{"formula": "NbNiAl2(110) surface", "sg": "#123", "case": "10.1 Å film", "xc": "r²SCAN+rVV10", "work function Φ [eV]": 4.45}
{"formula": "ScCl", "sg": "R-3m", "case": "sheet, 2 layers", "xc": "rev-vdW-DF2", "work function Φ [eV]": 4.63}
{"formula": "WIr", "sg": "P4/mmm", "case": "(110) surface, 5.8 Å film", "xc": "r2SCAN meta-GGA", "work function Φ [eV]": 4.80}
{"formula": "Mn3Sb", "case": "thin (111)-oriented layer, about 9 Å thick, with Fe for the outermost Mn", "xc": "rMS-RPBEl", "work function Φ [eV]": 4.17}
{"formula": "TaRh2Ni(100) surface", "sg": "#139", "case": "7.7 Å film", "xc": "AM05", "work function Φ [eV]": 4.32}
{"formula": "Y6Al2N", "sg": "Fm-3m", "case": "(111) surface, 21.9 Å film", "xc": "r²SCAN+SOC", "work function Φ [eV]": 3.55}
{"formula": "WAlO4", "sg": "Cmmm", "case": "(100) surface, 15.9 Å film", "xc": "optB86b-vdW", "remark": "doubtful", "work function Φ [eV]": 7.15}
{"formula": "Pt2PdTe6(11-20) surface", "sg": "#162", "case": "10.5 Å film", "xc": "r²SCAN+SOC", "remark": "doubtful: the cell, or its vacuum, may be too small for this result", "work function Φ [eV]": 4.96}
{"formula": "VRu3", "case": "(111) film, about 9 Å thick", "xc": "r2SCAN meta-GGA", "work function Φ [eV]": 4.74}
{"formula": "MgGa5(110) surface", "sg": "#12", "case": "3.7 Å film", "xc": "DFT (PBEsol)", "work function Φ [eV]": 4.37}
{"formula": "CoPd5", "sg": "Cmmm", "case": "(100) surface, 3.8 Å film", "xc": "DFT (PBEsol)", "work function Φ [eV]": 5.06}
{"formula": "GdPtP", "case": "thin (11-20)-oriented layer, about 10 Å thick, with Y for the outermost Gd", "xc": "PBEsol+U+D3(BJ)", "work function Φ [eV]": 4.17}
{"formula": "Ta5Pd(110) surface", "sg": "#123", "case": "7.0 Å film", "xc": "HSE06 hybrid DFT", "work function Φ [eV]": 4.63}
{"formula": "InAu7Ge2(100) surface", "sg": "#139", "case": "6.5 Å film", "xc": "HSE06 hybrid DFT", "remark": "doubtful: the cell's symmetry or starting geometry may have kept it from a lower structure", "work function Φ [eV]": 4.63}
{"formula": "ZrTe2", "sg": "P63mc", "case": "sheet, 3 layers", "xc": "HSE12s", "remark": "doubtful: the result may have an error that comes from the set-up or the analysis", "work function Φ [eV]": 4.98}
{"formula": "BaRu2O6", "sg": "Pbam", "case": "(100) surface, 9.0 Å film", "xc": "SCAN+rVV10", "work function Φ [eV]": 4.91}
{"formula": "Ag3O4", "case": "thin (010)-oriented layer, about 9 Å thick", "xc": "DFT-LDA", "work function Φ [eV]": 6.51}
{"formula": "Nb2IrPdSi2(010) surface", "sg": "#26", "case": "22.0 Å film", "xc": "DFT (PBEsol)", "work function Φ [eV]": 4.52}
{"formula": "RuB(10-10) surface", "sg": "#194", "case": "4.9 Å film", "xc": "r2SCAN meta-GGA", "work function Φ [eV]": 5.21}
{"formula": "Ba2SnGe", "sg": "Amm2", "case": "(010) surface, 7.7 Å film", "xc": "r2SCAN meta-GGA", "work function Φ [eV]": 3.18}
{"formula": "SrMg2Rh", "sg": "Cmcm", "case": "(001) surface, 4.0 Å film", "xc": "DFT-LDA", "work function Φ [eV]": 3.48}
{"formula": "ε1-Cu3Ge(100) surface", "sg": "#59", "case": "6.2 Å film", "xc": "DFT (PBEsol)", "work function Φ [eV]": 4.80, "expt.": "Cu3Ge (Pmmn): work function 4.47 eV (epitaxial film on sapphire, average value, Kelvin probe force microscopy)"}
{"formula": "NbCrSi(10-10) surface", "sg": "#189", "case": "11.4 Å film", "xc": "HSE06 hybrid DFT", "remark": "doubtful", "work function Φ [eV]": 4.06}
{"formula": "Ba5CaMg4(101) surface", "sg": "#123", "case": "12.6 Å film", "xc": "HSE06 hybrid DFT", "work function Φ [eV]": 2.65}